NbPt7 (C2/m), neutral H interstitial, 32-atom cell by r²SCAN → maximum host-atom displacement 0.078 Å
AuCuSn2 (P1), point defect Cu(i)^{0}, 24-atom cell by r²SCAN → maximum host-atom displacement 0.176 Å
Y4AsTe3 (Cmmm), neutral N interstitial, 32-atom cell by r²SCAN → maximum host-atom displacement 0.348 Å
Hf2Se3 (R-3), neutral H interstitial, 30-atom cell by r²SCAN → maximum host-atom displacement 0.287 Å
Au12CuIn3 (Amm2), neutral N interstitial, 32-atom cell by r²SCAN → maximum host-atom displacement 0.390 Å
Cd6SSe2Te3 (Pmm2), neutral S interstitial, 24-atom cell by HSE06 → maximum host-atom displacement 1.102 Å
Cd4ZnS3Se2 (Cm), point defect H(i)^{0}, 30-atom cell by r²SCAN → maximum host-atom displacement 0.740 Å
CdGa4O7 (C2/c), point defect O(i)^{0}, 24-atom cell by HSE06 → maximum host-atom displacement 0.642 Å
Na2Ba2UO2S4 (P-1), neutral Ba interstitial, 44-atom cell by PBEsol → maximum host-atom displacement 3.744 Å
InGa2As3 (P-4m2), point defect Ga(i)^{0}, 24-atom cell by r²SCAN (remark: doubtful: the result may have an error that comes from the set-up or the analysis) → maximum host-atom displacement 2.356 Å
K2ScTlBr6 (R3), neutral Ne interstitial, 30-atom cell by r²SCAN → maximum host-atom displacement 1.810 Å
Ge2Si9C (Cm), point defect Ge(i)^{0}, 36-atom cell by r²SCAN → maximum host-atom displacement 0.304 Å
HfTaNbC3 (P3m1), point defect O(i)^{0}, 48-atom cell by r²SCAN → maximum host-atom displacement 0.241 Å
Sn3Ge5Se3Te5 (Pm), point defect Sn(i)^{0}, 32-atom cell by PBEsol → maximum host-atom displacement 2.386 Å
Ru2BiO6 (P-31m), point defect Bi(i)^{0}, 27-atom cell by r²SCAN → maximum host-atom displacement 2.163 Å
Cs2TiP2 (Ibam), point defect H(i)^{0}, 30-atom cell by r²SCAN → maximum host-atom displacement 0.136 Å
CdZn7S7Se (Pm), point defect S(i)^{0}, 32-atom cell by r²SCAN → maximum host-atom displacement 1.304 Å
Ca2Zn3InGa4 (P-4m2), point defect H(i)^{0}, 30-atom cell by r²SCAN → maximum host-atom displacement 0.185 Å
YbIn (Pm-3m), neutral Xe interstitial, 32-atom cell by r²SCAN → maximum host-atom displacement 0.968 Å
Zr4O (R-3), point defect Zr(i)^{0}, 30-atom cell by r²SCAN → maximum host-atom displacement 0.675 Å
Sr2AuIn7 (P4mm), point defect B(i)^{0}, 30-atom cell by r²SCAN → maximum host-atom displacement 1.212 Å
Ba2La2ZnW2O12 (R-3), point defect La(i)^{0}, 38-atom cell by r²SCAN → maximum host-atom displacement 0.633 Å
Fr2PdH6 (Fm-3m), point defect H(i)^{0}, 36-atom cell by HSE06 → maximum host-atom displacement 0.001 Å
cadmium hexafluorozirconate (CdZrF6) (Fm-3m), point defect F(i)^{0}, 32-atom cell by r²SCAN → maximum host-atom displacement 0.020 Å
Hf2Ti2N3 (P-1), point defect Ti(i)^{0}, 35-atom cell by r²SCAN → maximum host-atom displacement 0.332 Å
Cs3SO4F (P-43m), point defect O(i)^{0}, 36-atom cell by r²SCAN → maximum host-atom displacement 0.477 Å
Pd2AuSe3 (P-3m1), point defect Pd(i)^{0}, 36-atom cell by r²SCAN → maximum host-atom displacement 0.238 Å
lanthanum(III) sulfide (La2S3) (C2/m), point defect S(i)^{0}, 30-atom cell by r²SCAN → maximum host-atom displacement 1.176 Å
Ni3N (P6322), neutral N interstitial, 24-atom cell by r²SCAN → maximum host-atom displacement 0.110 Å
In6P4AsSb (C2), neutral O interstitial, 36-atom cell by r²SCAN → maximum host-atom displacement 0.629 Å
LuWO4Cl (P-1), point defect Lu(i)^{0}, 28-atom cell by PBEsol → maximum host-atom displacement 0.380 Å
Ca2AgAl7 (P4mm), point defect C(i)^{0}, 40-atom cell by r²SCAN → maximum host-atom displacement 0.209 Å